{"compound": "TiNBr", "space_group": "P4/nmm, no. 129", "method": "r2SCAN+rVV10", "bulk elastic modulus [GPa]": 40}